Computed values

| Crystal | Symmetry | System | Functional | Remark | E_b to the dislocation (E_b > 0 attractive), E_F − E_VBM = 0.17 eV [eV] | E_b to the dislocation (E_b > 0 attractive), E_F − E_VBM = 1.08 eV [eV] |
|---|---|---|---|---|---|---|
| gallium(III) arsenide | F-43m | Zn interstitial at the As core of the perfect 60° dislocation, Burgers vector 1/2⟨110⟩, line along ⟨110⟩, glide plane (111), core structure: glide set, with a 5/7 ring and a single period, one defect per 16.0 Å of line | HSE06 on r2SCAN geometries | the same calculation in r2SCAN missed its lab check in Si; the core shifts or is rebuilt, so it depends on the defects' spacing | 1.69 | 2.19 |